{"compound": "the gas-phase dissociative ionization e⁻ + Zr(NCO)(OMe)3 → Zr(OMe)3 + NCO⁺ + 2 e⁻", "method": "B2GP-PLYP-D3(BJ)//ωB97X-D3(BJ)", "remark": "not checked against measurements", "0 K thermochemical threshold energy [eV]": 17.12}
{"compound": "CH3Cl on Si-terminated RhSi(011) in the MnP structure, indexed with b < a < c", "method": "r2SCAN+rVV10//rev-vdW-DF2", "remark": "the same calculation in rev-vdW-DF2 missed its lab check on binding energies", "ΔG_ads (harmonic approximation, 200 °C, 10 Pa) [eV]": 0.55, "ΔG_ads (harmonic approximation, 300 °C, 10 Pa) [eV]": 0.75, "ΔG_ads (harmonic approximation, 400 °C, 10 Pa) [eV]": 0.95}
{"compound": "tetragonal silver(I,III) oxide", "space_group": "P4_2/mmc, no. 131", "system": "DFT-r2SCAN optimised crystal structure", "method": "r2SCAN + spin-orbit coupling + Boltzmann transport with a constant mean free path", "remark": "not checked against measurements", "Δρ⊥/ρ0 (orbital, averaged over three axes, Bλ = 100 T·nm) [%]": 0.69, "Δρ⊥/ρ0 (orbital, averaged over three axes, Bλ = 1000 T·nm) [%]": 24, "longitudinal orbital magnetoresistance Δρ/ρ at Bℓ = 100 T nm, averaged over three axes [%]": 0.22, "longitudinal orbital magnetoresistance Δρ/ρ at Bℓ = 1000 T nm, averaged over three axes [%]": 7.9}
{"compound": "Si0.5Ge0.5(100)-(2×1), with one H on each dimer atom", "system": "PCl3 adsorbed, 1.22 nm² cell", "method": "ωB97M-V//r2SCAN+rVV10", "remark": "not checked against measurements; one random arrangement of the alloy", "E_ads of the molecule (negative = bound) [eV]": -0.41}
{"compound": "+2 charge state of a peroxide created by self-trapping of holes in a-In-Ga-O (In-to-Ga ratio of 3 to 1)", "system": "in a few-Å radius around an O site at the VB edge, original nearest neighbors In 2.03 Å, In 2.05 Å, In 2.21 Å", "method": "HSE06 (relaxed in HSE06)", "remark": "a learned potential made the glass; not checked against measurements, and a related check on crystals missed; one site in one model; a lower form of another sort isn't counted", "effective electron–electron correlation energy U [eV]": -0.88}
{"compound": "diamond cubic silicon", "system": "substitutional Zn dopant paired with F at an interstitial site, charge +1, spin 1, about Cs symmetry, nucleus: Si with 4 Si at 2.34 to 2.36 Å, 6.81 Å from the atom with the most spin, mean of 2 alike", "method": "r2SCAN on HSE06 geometries", "remark": "the ground state is unsure; not fully relaxed; sensitive to the k-mesh", "net spin within the atom's Voronoi cell [electrons]": 0.035}
{"compound": "L12 ScPd3", "space_group": "Pm-3m, no. 221", "method": "r2SCAN + spin-orbit coupling + Boltzmann transport", "remark": "the same calculation in r2SCAN missed its lab check", "EMFP at 295 K (ρλ product / phonon-limited resistivity) [nm]": 10.2, "current-weighted electron mean free path at 295 K [nm]": 14.4}
{"compound": "gas-phase dissociation Mo(allyl)(CO)⁺ → Mo(allyl)⁺ + CO", "method": "ωB97M-V//ωB97X-D3(BJ)", "remark": "not checked against measurements; a ground state's spin is unsure", "ΔE of dissociation at 0 K [eV]": 1.09}
{"compound": "dissociation of adsorbed AlCl2 into adsorbed AlCl and Cl on the Al/Rh-terminated RhAl(110) surface", "method": "harmonic transition-state theory on rev-vdW-DF2", "remark": "this method missed its lab check on barriers", "log₁₀ of the forward rate constant kf (s⁻¹) at 200 °C": 11.2, "log₁₀ of the forward rate constant kf (s⁻¹) at 300 °C": 11.4, "log₁₀ of the forward rate constant kf (s⁻¹) at 400 °C": 11.6, "log10 of the backward rate constant in site⁻¹ s⁻¹ at 300 °C and unit coverages": 10.9}
{"compound": "orthorhombic SrAg2", "space_group": "Imma, no. 74", "system": "r2SCAN-optimized geometry with lattice parameters a < b < c", "method": "PBEsol", "(ρ₀λ)_a, constant mean free path [×10⁻¹⁶ Ω m²]": 15.5, "b-axis ρ₀λ figure of merit in the constant-mean-free-path approximation [×10⁻¹⁶ Ω m²]": 22.5, "ρ₀λ product along c (constant mean free path approximation) [×10⁻¹⁶ Ω m²]": 18.0, "resistivity-mean free path product ρλ in the constant-λ approximation (from the orientationally averaged conductivity) [×10⁻¹⁶ Ω m²]": 18.2}
{"compound": "removal of one hydrogen atom from an isolated GeHBr2 molecule to leave GeBr2", "method": "r2SCAN-D4//ωB97X-D3(BJ)", "remark": "not checked against measurements", "BDE at 0 K [eV]": 1.46}
{"compound": "non-crystalline InGaZnO4", "system": "In atom (with a share of the trapped electrons; neighbours O at 2.21, 2.25, 2.26 and 2.28 Å; nearest metal In at 2.83 Å; 1.59 Å from the defect) at an O vacancy holding one H (charge -1; as H on metal; the missing O was bonded to 3 In and 1 Ga; nearest metals In at 1.6 Å, In at 1.8 Å, In at 2.2 Å, Zn at 3.5 Å and Ga at 3.6 Å)", "method": "r²SCAN", "remark": "not checked against measurements; a learned potential made the glass; metals trap two of the electrons, and in HSE06 such forms are almost never as stable as charge +1; without the cell's charged background, about 0.2 eV higher per unit of positive charge; with the core hole its sign may differ", "ΔEB(In 1s, initial state) with respect to the pristine-film In average [eV]": 0.49, "change in the atom's initial-state In 1s binding energy on introducing the defect [eV]": 0.52}
{"compound": "single gas-phase pair of neutral Li and Pb atoms", "system": "lowest potential curve found, separated-atom asymptote set to zero", "method": "scalar-relativistic ωB97M-V", "remark": "not checked against measurements; lacks spin-orbit coupling, which matters here", "V(r = 0.7 Å) [eV]": 157.5, "V(r = 0.8 Å) [eV]": 99.88, "V(r = 0.9 Å) [eV]": 64.11, "V(r = 1 Å) [eV]": 41.88, "V(r = 1.1 Å) [eV]": 27.87, "V(r = 1.2 Å) [eV]": 18.86}
{"compound": "gas-phase dissociative ionization e⁻ + BH3(py) → BH2(py)⁺ + H + 2 e⁻", "system": "py: pyridine", "method": "ωB97M-V//ωB97X-D3(BJ)", "remark": "not checked against measurements", "0 K thermochemical threshold energy [eV]": 8.99}
{"compound": "a free-standing (101) film of 5 cation layers cut from tetragonal (P42/nmc) HfO2", "system": "indexed on a 3.6 × 3.6 × 5.2 Å cell, at +3% biaxial strain, bare, held to its symmetry", "method": "one-shot HSE06 on r2SCAN+rVV10 orbitals and geometries", "remark": "not checked against measurements", "total energy of the uncleaved crystal at matching strain relative to that of undeformed monoclinic bulk (space group P21/c) [meV per cation]": 189.0}
{"compound": "slab model of the orthorhombic Pca21 ZrO2 (011) surface (free-standing, 8 cation layers)", "system": "polar c axis, OH⁻ groups added to the positive face and H⁺ ions to the negative face, 1 of each per 38 Å² surface cell", "method": "r2SCAN+rVV10", "remark": "not checked against measurements", "⟨d_bond⟩ in cation layer 1 from the P+ face [angstrom]": 2.092, "⟨d_bond⟩ in cation layer 2 from the P+ face [angstrom]": 2.143, "⟨d_bond⟩ in cation layer 3 from the P+ face [angstrom]": 2.152, "⟨d_bond⟩ in cation layer 4 from the P+ face [angstrom]": 2.149, "⟨d_bond⟩ in cation layer 5 from the P+ face [angstrom]": 2.147, "⟨d_bond⟩ in cation layer 6 from the P+ face [angstrom]": 2.146}
{"compound": "amorphous In-Ga-Zn oxide (In:Ga:Zn = 5:1:6)", "system": "O atom (bonded to 2 In and 2 Zn; to 2 In and 1 Zn without the defect; 3.82 Å from the defect) at an O vacancy holding one H (charge -1; as H on metal; the missing O was bonded to 2 In and 2 Zn; nearest metals In at 1.6 Å, In at 1.9 Å, In at 2.5 Å, Zn at 2.5 Å and Zn at 2.8 Å)", "method": "r²SCAN", "remark": "not checked against measurements; a learned potential made the glass; it may ionize in a larger cell; metals trap two of the electrons, and in HSE06 such forms are almost never as stable as charge +1; includes a lasting rearrangement of the glass; without the cell's charged background, about 0.2 eV higher per unit of positive charge; with the core hole its sign may differ", "ΔEB(O 1s, initial state) with respect to the pristine-film O average [eV]": -0.18, "change in the atom's initial-state O 1s binding energy on introducing the defect [eV]": 0.03}
{"compound": "model SiOCH: methylated a-SiO2, 2.8 Si-CH3 nm⁻², 1.4 OH nm⁻²", "system": "reaction O-H* + SiCl4 → O-SiCl3* + HCl, lateral cell area: 1.45 nm²", "method": "r2SCAN+rVV10", "remark": "one patch of a glass that a learned potential made; the slab may have a lower form", "d(Si–O) of the new bond in the product [angstrom]": 1.60}
{"compound": "cubic cobalt disilicide", "space_group": "Fm-3m, no. 225", "system": "CaF2 prototype, tensile axis ∥ [100], all other σij = 0", "method": "r²SCAN", "remark": "run without spin, though a magnetic state lies lower at the highest stress", "minimum eigenvalue of the acoustic tensor at 12.5% tensile strain [GPa]": 16.2}
{"compound": "polar orthorhombic (space group No. 29) HfO2 co-substituted with Y (3.12% of cation sites) and Gd (3.12% of cation sites) plus compensating O-site vacancies (1.56% of O sites)", "system": "fully relaxed (zero stress), one Hf30YGdO63 SQS realization, single ferroelectric domain, Voigt axes 1 ∥ long lattice vector and 3 ∥ P counted from fluorite", "method": "r²SCAN", "remark": "not checked against measurements", "elastic stiffness C44 [GPa]": 90, "elastic stiffness C55 [GPa]": 81, "elastic stiffness C66 [GPa]": 120}
{"compound": "twin boundary on (31-43) in hcp Os", "method": "r²SCAN", "remark": "not checked against measurements", "ideal fracture energy referenced to plain, relaxed crystal surfaces [J/m²]": 5.50, "perfect-crystal cleavage energy for the planes of the boundary [J/m²]": 8.14}
{"compound": "Ag", "space_group": "Fm-3m", "system": "jump of one solute Ni atom into a neighboring Ag vacancy, 2.9 Å jump with fractional vector 0, 0.5, 0.5", "method": "RPBE + a wind-force scattering model", "remark": "the same calculation in r2SCAN missed its lab check; not relaxed in its magnetic state", "electromigration wind-force coefficient K, Z*_wind × ρ, with j parallel to the jump vector (negative = force in the direction of electron flow) [uOhm cm]": -201}
{"compound": "amorphous WO3 with 4.1 OH/nm² (model of the native oxide on W)", "system": "reaction butanal → C4H7O* + H* (by C-H scission), 1.46 nm² slab cell, gas phase at 10 Pa", "method": "transition-state theory on HSE06-D3(BJ)//r2SCAN+rVV10", "remark": "r2SCAN+rVV10 missed its lab check on sticking probabilities; a higher saddle may lie on the way; an unconfirmed saddle; its electronic state is in doubt; one patch of a glass that a learned potential made; the product can fall back, so it assumes a further step that takes 1 s; with estimated vibrations", "log10 of the site-normalized net reaction rate in s⁻¹ at 150 °C, with competing channels neglected": -19.2, "log10 of the site-normalized net reaction rate in s⁻¹ at 250 °C, with competing channels neglected": -15.8, "log10 of the site-normalized net reaction rate in s⁻¹ at 350 °C, with competing channels neglected": -13.5, "log10 of the site-normalized net reaction rate in s⁻¹ at 450 °C, with competing channels neglected": -11.9}
{"compound": "HfO2/Ge(001)", "system": "model's 16 Hf atoms bonded to six O in the amorphous HfO2 in a stack", "method": "PBEsol on HSE06 geometries", "remark": "atoms' shifts narrowly missed their lab check; one small model of the interface; the frozen core made Hf's shifts 21% too large in test molecules", "avg. initial-state Hf 4f CLS vs. mean BE in the a-HfO2 interior [eV]": 0.01, "minimum Hf 4f binding-energy shift in the initial-state approximation, referenced to the mean line inside the amorphous HfO2 layer [eV]": -0.52, "highest initial-state Hf 4f binding energy shift with respect to the average inside the a-HfO2 [eV]": 0.55}
{"compound": "gaseous ZrCl3(OH2)", "system": "name: aquatrichlorozirconium", "method": "ωB97M-V//ωB97X-D3(BJ)", "remark": "not checked against measurements; a ground state's spin is unsure", "EA (adiabatic) [eV]": 1.10}
{"compound": "4H-SiC(0001), with one H on each top Si atom", "system": "reaction Si-H* + SiMe3(NMe2) → Si-SiMe3* + HNMe2 (ligand exchange on a hydrogen-ended surface), 0.98 nm² slab cell", "method": "RPBE//r2SCAN+rVV10", "remark": "not checked against measurements; on the hexagonally stacked one of this polytype's two terraces", "activation barrier relative to the adsorbed state [eV]": 3.14, "transition state energy with respect to the isolated reactants [eV]": 3.38, "reverse barrier from the adsorbed products [eV]": 1.92, "effective energy barrier including the desorption step (largest climb from any state to any later state) [eV]": 3.38}
{"compound": "gaseous MoF2(NH2)⁺", "system": "triplet, cation of: amidodifluoromolybdenum", "method": "ωB97X-D3(BJ)", "vibrational zero-point energy [eV]": 0.808, "lowest harmonic vibrational frequency [cm^-1]": 37, "max. harmonic vib. freq. [cm^-1]": 3545}
{"compound": "pristine Mo(110)", "system": "Si(NCO)4 adsorbed, lateral cell area: 1.12 nm²", "method": "transition-state theory on rev-vdW-DF2//r2SCAN+rVV10", "remark": "this method missed its lab check on desorption", "Arrhenius activation energy for molecular desorption (250 °C) [eV]": 4.79, "log10 of the rate constant for non-dissociative desorption in s⁻¹ at 150 °C": -32.8, "log10 of the rate constant for non-dissociative desorption in s⁻¹ at 250 °C": -21.9, "log10 of the rate constant for non-dissociative desorption in s⁻¹ at 350 °C": -14.5, "log10 of the rate constant for non-dissociative desorption in s⁻¹ at 450 °C": -9.2}
{"compound": "aqueous half-reaction [Cu(C3H6NO3)(H2O)4]⁺ + e⁻ ⇌ [Cu(C3H6NO3)(H2O)2] + 2 H2O", "system": "ligand, in any protonation state: L-serinate", "method": "ωB97M-V/SMD//B3LYP-D4 with 12 explicit outer waters", "remark": "the method's mean absolute error on like measurements is 0.19 V", "standard reduction potential vs. SHE [V]": -0.05}
{"compound": "InBr3 in the solid state", "system": "layered form in space group C2/m, primitive cell containing 2 formula units", "method": "rev-vdW-DF2", "remark": "this method missed its lab check on differences between like compounds; melting and decomposition are ignored; the volume may be wrong, to judge by measurements; this functional's sublimation energies depend on the pseudopotentials", "log10 of the 25 °C saturation vapor pressure in Pa": -8.3, "log10 of the 200 °C saturation vapor pressure in Pa": 0.4, "log10 of the 250 °C saturation vapor pressure in Pa": 1.8, "log10 of the 300 °C saturation vapor pressure in Pa": 3.1, "equilibrium sublimation temperature at p = 1 Torr [K]": 534}
{"compound": "Heusler Rh2CuSn", "space_group": "Fm-3m", "method": "r²SCAN", "remark": "not checked against measurements", "specific Sharvin conductance, (001) plane [×10¹⁵ S/m²]": 0.586, "specific Sharvin conductance, (110) plane [×10¹⁵ S/m²]": 0.538, "specific Sharvin conductance, (111) plane [×10¹⁵ S/m²]": 0.556, "orientation-averaged ballistic conductance per unit area [×10¹⁵ S/m²]": 0.557}
{"compound": "SiO2/strained-Si0.75Ge0.25(001) (in-plane lattice constant of Si)", "system": "regular Si-Si bond (charge 0; 1.4 Å into the Si0.75Ge0.25 from the interface; nearest its centre are Si at 1.1 Å, Si at 1.1 Å and O at 2.2 Å) in a stack", "method": "PBEsol on HSE06 geometries", "remark": "atoms' shifts narrowly missed their lab check; one small model of the interface; the alloy is an ordered stand-in; atoms move off their sites", "defect-induced Ge 2p BE shift in the initial-state approximation (one atom, 3.8 Å from the defect center) [eV]": -0.01, "defect-induced O 1s BE shift in the initial-state approximation (one atom, 4.0 Å from the defect center) [eV]": 0.02, "defect-induced Si 2p BE shift in the initial-state approximation (one atom, 4.0 Å from the defect center) [eV]": -0.10, "defect-induced Si 2p BE shift in the initial-state approximation (one atom, 4.2 Å from the defect center) [eV]": -0.19, "defect-induced Si 2p BE shift in the initial-state approximation (one atom, 4.3 Å from the defect center) [eV]": -0.19, "defect-induced Si 2p BE shift in the initial-state approximation (one atom, 4.4 Å from the defect center) [eV]": -0.20}